When HCN adsorbed on the Si-terminated Mo3Si(110) surface pre-covered by 11.8 N nm⁻² (slab cell with a surface area of 1.35 nm²) is calculated with RPBE//rev-vdW-DF2 (remark: the same calculation in rev-vdW-DF2 missed its lab check on clean surfaces; the surface itself rearranges; the layer rearranges into a higher form than its reference, and a lower one may exist; the layer has a lower arrangement that the search missed; may include a further rebuilding of the surface), the adsorption energy (negative values indicate binding) is -0.61 eV and the change in adsorption energy relative to the clean surface (positive = weaker binding) is 0.06 eV.
We ran DD-RSH-CAM on the point defect Mo_Al in ordered AlSb0.5As0.5 in P-4m2 (ordered alloy) and found that its PL FWHM (300 K, electron capture, initial charge +1) is 0.28 eV.
We ran r²SCAN+rVV10 on a Si atom (bonded to 2 H, and to O of the surface) of intact adsorbed SiH2 on α-cristobalite SiO2(101) with 2.4 OSiMe3 and 2.4 OH per nm² (coverage 0.61 per nm²) (remark: one of several forms of this termination; at best metastable, as a reacted form is lower) and found that its bond distance R(Si–H) is 1.51 angstrom, its Si–O bond length to the surface is 2.00 angstrom and its z coordinate relative to the highest non-hydrogen atom of the slab without adsorbate is -1.9 angstrom.
When the point defect Cl_i in Ni3Si in Pm-3m (P_Cl2 = 1 bar, solid solution only, compounds not considered) is calculated with DFT-r2SCAN (remark: not checked against measurements; the small cell strains the interstitial, raising its energy), the log10 of the equilibrium concentration of dissolved Cl in atoms per host atom at 100 °C is -93.3, the log10 of the equilibrium concentration of dissolved Cl in atoms per host atom at 400 °C is -53.4 and the log10 of the equilibrium concentration of dissolved Cl in atoms per host atom at 800 °C is -34.9.
When COOH on CH3-precovered Ru(0001) (5.9 CH3/nm²) (slab cell with a surface area of 1.02 nm²) is calculated with rev-vdW-DF2 (remark: this method missed its lab check on clean surfaces), the E_form (ref. H2O(g), CH4(g), H2(g)) is 0.99 eV and the change in adsorption energy relative to the clean surface (positive = weaker binding) is -0.03 eV.
When the band of the bend of CH bonded to two C and Si (mixed with the bend of CH bonded to two C; C-C stretch of CH bonded to two C; the 3rd highest in wavenumber of 3 such; one mode per cell) at the reacting site after the step Si-H* + CoCp2 → Si-C5H5* + CoH(C5H5) on hydrogen-terminated silicon (100)-(2×1) with one hydrogen atom at each end of every dimer (1.2 nm² per periodic cell) is calculated with r²SCAN+rVV10 (remark: the product may have lower forms), the portion of the band attributable to the stated motion is 45 %.
When interstitial N in HfZrO4 in Pc (net spin 1 μB at charge -2 and 0 μB at charge -3) is calculated with DFT-HSE06 (remark: one charge is never the lowest (negative U); the same atoms are lower as another defect; the host also self-traps holes; from an extrapolated curve; such barriers missed their lab check, and real ones can be far lower), the classical activation energy for hole capture at charge -3, from the CC diagram is 0.46 eV.
We ran DFT-r2SCAN on an O atom (bonded to 2 In and 2 Zn; to 2 In, 1 Ga and 1 Zn without the defect; 2.80 Å from the defect) at an O vacancy with one H 3.6 Å away (charge -1; as H on metal; the missing O was bonded to 2 In, 1 Ga and 1 Zn; the metals nearest to the vacant site are Zn at 1.8 Å, In at 1.8 Å, Zn at 2.5 Å, In at 2.7 Å and In at 3.5 Å) in amorphous InGaZnO_x (In/Ga/Zn molar ratio 4/1/1) (remark: such values missed their lab check; a learned potential made the glass; it may ionize in a larger cell; metals trap two of the electrons, and in HSE06 such forms are almost never as stable as charge +1) and found that its ¹⁷O QCC (C_Q) is 2.96 MHz and its EFG tensor asymmetry is 0.76.
We ran ωB97X-D3(BJ) on the gas-phase insertion SiH(N(CH3)2)3 + SiF2 → CH3N(CH3)Si(N(CH3)2)(SiHF2)N(CH3)CH3 and found that its distance in the product between the formerly bonded Si and H atoms is 3.30 angstrom, its Mayer bond index for the cleaved Si-H bond in the product is 0.00, its Si-Si distance (new bond in the product) is 2.34 Å, its Si-Si Mayer bond order (new bond in the product) is 0.92, its Si–H internuclear separation for the product's new bond is 1.49 angstrom and its Mayer bond order of the product's new silicon–hydrogen bond is 0.93.
When an O atom (bonded to 1 In and 2 Ga; to 2 In and 2 Ga without the defect; 2.29 Å from the defect) at interstitial H (charge -1; as a hydroxyl; nearest metals In at 2.4 Å, Ga at 2.5 Å, In at 2.8 Å, In at 2.8 Å and In at 3.2 Å) in amorphous InGaZnO_x (In/Ga/Zn molar ratio 2/1/1) is calculated with HSE06 on r²SCAN geometries (remark: such values missed their lab check; a learned potential made the glass; it may ionize in a larger cell; metals trap two of the electrons, and in HSE06 such forms are almost never as stable as charge +1; includes a lasting rearrangement of the glass; the sign means little, as η is near 1), the ¹⁷O QCC (C_Q) is -3.65 MHz.
When a rutile TiO2/SnO2 (101) superlattice (alternating 3 and 1 cation planes, zero stress, space group Pc, ideal rutile axes) is calculated with r²SCAN+rVV10 (remark: not checked against measurements; the rutile cell can't hold a distortion that may lower it; functionals disagree on whether it's polar; undoped rutile TiO2 comes out much too soft), the polar displacement parallel to a averaged over titanium sites is 0.004 angstrom, the average polar displacement of Ti along b is 0.000 angstrom, the site-averaged Ti polar displacement δc is 0.002 angstrom and the ionic polarization calculated from formal charges is 0.7 μC cm⁻².
When interstitial O near the interface in model 2 of a-SiO2 on a-InGaZnO4 (z = 5.2 Å into a-InGaZnO4 (z = 0 at interface 2), nearest bonded atoms 1 O at q = +2, 1 Si and 2 Zn at q = -2) is calculated with DFT-HSE06 (remark: one site in one model; the glass itself may hold the carrier; its depth differs with its charge; this method missed its lab check), the Et − Ev (+2/+1), a-InGaZnO4 is 0.65 eV, the thermodynamic transition level (+2/+1), energy below the conduction band minimum of amorphous InGaZnO4 is 1.98 eV, the Et − Ev (+2/+1), a-SiO2 is 1.39 eV and the thermodynamic transition level (+2/+1), energy below the conduction band minimum of amorphous SiO2 is 6.08 eV.
We ran r²SCAN+rVV10 on P42/nmc tetragonal HfO2, Na on 6.25% of cation sites, compensating O vacancies on 4.69% of O sites (σ = 0, single SQS configuration, Hf30Na2O61) (remark: the tetragonal cell is distorted, and is tetragonal only on average) and found that its mean net Bader charge of Na is 0.88 e, its mean net Bader charge of Hf is 2.73 e and its mean net Bader charge of O is -1.37 e.
When an O monovacancy near the interface of HfO2-capped, In-terminated InP(001) (2.1 Å into the amorphous HfO2 from interface 1, the upper cation-terminated (001) face of InP against HfO2, at a site bonded to 3 Hf) is calculated with DFT-r2SCAN (remark: one site in one model; one charge is only metastable; includes a wider rearrangement of the stack; the carrier is trapped on other atoms nearby; not converged with the cell's size; a lower structure may be missing; the same calculation in HSE06 missed its lab check), the +2/0 CTL relative to the InP VBM is 2.05 eV.
We ran PBE0-D3(BJ) on r²SCAN+rVV10 geometries on the reaction Si-O + H2S → Si-SH + H-O of one molecule with one Si-O bond in amorphous SiO2 network averaging 1/6 OH group per Si atom (model stoichiometry Si36O75H6) (breaking one 1.61 Å bond, chosen for its low saddle-point energy, between an attacked Si with 4 O ligands and a leaving O linking 2 Si at an angle of 140°) (remark: not checked against measurements; the glass is a bond-switching model) and found that its initial-state energy (molecule next to the bond) referenced to the free gas and the bare glass is -0.53 eV.
When the point defect Au_Al in AlN (1×10^20 uncharged defects per cm³, each with 2 unpaired electrons, mean over directions) is calculated with PBEsol (partly with r²SCAN force constants) + T-matrix and Boltzmann transport (remark: the same calculation in r2SCAN missed its lab check; leaves out scattering by the defect's spin or reorientation; rough, as its electronic state depends on the k-points; sensitive to a small gap between the defect's levels), the relative decrease in lattice thermal conductivity κL at 300 K is 74 % and the 300 K thermal resistivity rise due to defects is 9.3 m K/kW.
When the S_N–V_Ga complex in GaN (total spin moment of 1 μB in the -1 charge state and 0 μB in the -2 charge state) is calculated with DFT-r2SCAN (remark: such values missed their lab check), the lattice relaxation energy in charge state -1, starting from the relaxed structure of charge state -2 is 0.34 eV, the electron–phonon coupling strength (Huang–Rhys factor) in charge state -1, from the geometry of charge state -2 is 7.3, the effective vibrational energy ħΩ of the charge -1 state along the -1/-2 configuration coordinate is 34 meV, the lattice relaxation energy in charge state -2, starting from the relaxed structure of charge state -1 is 0.54 eV, the electron–phonon coupling strength (Huang–Rhys factor) in charge state -2, from the geometry of charge state -1 is 12 and the effective vibrational energy ħΩ of the charge -2 state along the -1/-2 configuration coordinate is 40 meV.
We ran PBEsol ΔSCF on r²SCAN+rVV10 geometries on a C atom (in CO; bonded to O, and to Si and Ge of the surface) of reacted CO (inserted into a surface Ge-Si bond) on Si0.5Ge0.5(100) with Si–OH and Ge–H on every dimer, alternating sides along the dimer row (surface coverage 0.82 nm⁻²) (remark: not checked against measurements; one random arrangement of the alloy; other products may be lower; less sure, as electrons probably drifted into a level that the hole pulls down) and found that its C 1s binding energy shift relative to C bonded to O in gas-phase CO is -6.53 eV.
We ran DFT-r2SCAN on an O atom (bonded to 3 Ga; 3.51 Å from the defect) at an O vacancy with one H 2.1 Å away (charge -1; as H on metal; the missing O was bonded to 3 Ga; the metals nearest to the vacant site are Ga at 1.4 Å, Ga at 1.6 Å, Ga at 2.2 Å, Ga at 3.2 Å and Ga at 3.6 Å) in amorphous Ga2O3 (remark: such values missed their lab check; a learned potential made the glass; metals trap two of the electrons) and found that its ¹⁷O QCC (C_Q) is 4.81 MHz and its EFG tensor asymmetry is 0.52.
When the gas-phase protolysis WHCp2I + HI → WCp2I2 + H2 is calculated with ωB97M-V//ωB97X-D3(BJ) (remark: this method missed its lab check on activation energies), the activation enthalpy at 298 K relative to the separated reactants on the singlet surface is 113.9 kJ/mol.
We ran LAK on r²SCAN geometries on an O atom (bonded to 2 In and 2 Zn; 2.40 Å from the defect) at an O vacancy (charge +2; the missing O was bonded to 3 In and 1 Zn; nearest metals Zn at 2.2 Å, In at 2.4 Å, In at 2.5 Å, In at 2.6 Å and In at 3.0 Å) in amorphous In-Ga-Zn oxide (In:Ga:Zn = 5:1:3) (remark: such values missed their lab check; a learned potential made the glass) and found that its ¹⁷O QCC (C_Q) is -1.71 MHz.
When Ge_2O≡Ge dangling bond near the Ge(001)/Al2O3 interface (0.9 Å into the Ge from interface 1, the upper (001) face of Ge against Al2O3, total charge 0, reaction: Ge• + H2O → Ge-OH + H) is calculated with DFT-r2SCAN (remark: one path at one site in one model; the released atom ends up bonded, not free; more than one step, with one saddle converged; only H's modes are counted; not checked against measurements), the zero-point energy of the transition state minus that of the reactant state, with hydrogen is -0.200 eV, the ZPE correction to Ea,fwd with D in place of H is -0.142 eV, the ΔE_ZPE,rev (H) is -0.062 eV, the change in reverse barrier height due to zero-point energy, D case is -0.044 eV, the ΔZPE of reaction for H is -0.138 eV and the zero-point energy correction to the reaction energy, with deuterium is -0.097 eV.
We ran HISS + one-dimensional multiphonon theory with HSE06 coupling on Y on Hf's site next to interstitial H in monoclinic HfO2 in P21/c (net spin 0 μB at charge 0 and 1 μB at charge -1) (remark: one charge is never the lowest (negative U); from an extrapolated curve; such values missed their lab check badly, and real capture can be far faster) and found that its electron trapping cross-section at 300 K, direct multiphonon mechanism, trap charge 0 before capture is 6.6e-16 cm².
We ran ωB97M-V/SMD//B3LYP-D4 on the cleavage of the Si–O bond of Si(OH)3-OH by H3PO4 in the presence of H3O⁺ in water (explicit solvation by 3 extra waters, 1 molar etchant in preassociated form, associative channel) (remark: this method missed its lab check; the change with temperature is unreliable) and found that its Gibbs free energy of activation ΔG‡ at 80 °C for the greatest climb from the reactants or any previously reached minimum is 68.1 kJ/mol, its base-10 logarithm of the per-bond Eyring rate in s⁻¹ at 80 °C and a pre-associated etchant concentration of 1 mol L⁻¹ is 2.8, its Gibbs free energy of activation ΔG‡ at 160 °C for the greatest climb from the reactants or any previously reached minimum is 85.3 kJ/mol and its base-10 logarithm of the per-bond Eyring rate in s⁻¹ at 160 °C and a pre-associated etchant concentration of 1 mol L⁻¹ is 2.7.
When SiH3 on Si-terminated tetragonal WSi2(112) with 14.5 preadsorbed F atoms per nm² (slab cell with a surface area of 1.24 nm²) is calculated with rev-vdW-DF2 (remark: the surface itself rearranges; the layer rearranges into a higher form than its reference, and a lower one may exist; the layer has a lower arrangement that the search missed; may include a further rebuilding of the surface), the shortest bond from adsorbate Si to surface Si is 2.40 angstrom and the length of the longest Si-H bond within the adsorbed species is 1.49 angstrom.
When an isolated Ir adatom at an Co-alloyed B-type step edge on Ir(111) (Co in alternate edge sites) is calculated with DFT-PBEsol (remark: the same calculation in r2SCAN+rVV10 missed its lab check on metal adatoms; the adatom is metastable, as it's lower once it enters or rearranges the surface; the added element's arrangement is assumed), the energy change on adsorbing a free atom at the step's foot (negative if bound) is -7.247 eV.
When the gas-phase protolysis Ni(tmeda)Cl2 + H2O2 → Ni(tmeda)(OOH)Cl + HCl (tmeda: tetramethylethylenediamine) is calculated with collision-limit rate theory on PBE0-D3(BJ)//ωB97X-D3(BJ) (remark: the same calculation in ωB97M-V missed its lab check on rates; no saddle was found, and the real rate may be far lower), the log10 of an upper limit on the rate constant (cm³ molecule⁻¹ s⁻¹) at 100 °C in the high-pressure limit is -21.4, the log10 of an upper limit on the rate constant (cm³ molecule⁻¹ s⁻¹) at 200 °C in the high-pressure limit is -19.0, the log10 of an upper limit on the rate constant (cm³ molecule⁻¹ s⁻¹) at 300 °C in the high-pressure limit is -17.5 and the log10 of an upper limit on the rate constant (cm³ molecule⁻¹ s⁻¹) at 400 °C in the high-pressure limit is -16.3.
We ran PBEsol on r²SCAN geometries on an added W atom in a-SiCN:H (H content 39 at.%) (q = +1, EF = Eg/2 above the VBM, average of the lowest-energy sites of all cells) (remark: not checked against measurements; the glass is a bond-switching model) and found that its dissolution energy relative to bulk W is 4.33 eV and its solution energy relative to a free W atom is -4.82 eV.
When the O_C–Si_C complex in 4H-SiC in P63mc (4H polytype, charge +1, spin 1/2, on the hexagonal site of C and the quasi-cubic site of C, about Cs symmetry, nucleus: O with 3 Si at 1.78 to 1.81 Å, part of the defect, 2.7 Å from the atom with the most spin) is calculated with DFT-HSE06 (remark: this charge is never the stable one), the atomic p spin population ρp (PAW sphere) is 0.039 electrons.
We ran HSE06 on r²SCAN geometries on an In atom (bonded to 6 O; 3.84 Å from the defect) at interstitial H (charge +1; as a hydroxyl; nearest metals Ga at 2.2 Å, Ga at 2.5 Å, In at 2.7 Å, In at 2.8 Å and Ga at 2.8 Å) in amorphous In-Ga-O with In:Ga = 2:1 (remark: such values missed their lab check, which had only other elements; a learned potential made the glass) and found that its ¹¹⁵In NQCC (C_Q) is 202 MHz.
When bulk GaSb (F-43m) in which Zn substitutes for 6.25% of the Ga (N_Zn = 1.1×10²¹ cm⁻³) (ordered array of charge-neutral dopants, undoped lattice constants from r2SCAN+rVV10) is calculated with DFT-r2SCAN, the mean stress-free linear lattice strain is -0.122 % and the Δa/a per unit doping concentration is -1.11 Å^3.
When solid Ti(C15H27N2)(C7H7) (C15H27N2 has SMILES CC(C)(C)c1nc(C(C)(C)C)c(C(C)(C)C)[n-]1, C7H7 has SMILES C1=CC=C[CH-]C=C1) (P21/c molecular solid, 4 f.u. in each primitive cell, hypothetical packing borrowed from the analogous zirconium compound) is calculated with r²SCAN-D4//rev-vdW-DF2 (remark: the same calculation in rev-vdW-DF2 missed its lab check on differences between like compounds), the static sublimation energy without vibrational contributions is 109.9 kJ/mol, the Δ_subH at 298 K (approximated by static Δ_subE − 2RT) is 104.9 kJ/mol and the D4 term of the sublimation energy excluding zero-point and thermal effects is 77.2 kJ/mol.